Task: estimate the LDA result for HfTlS₂Cl (P2₁/m) (remark: doubtful).
Answer: harmonic mean of the directional hole effective masses 1.335 m0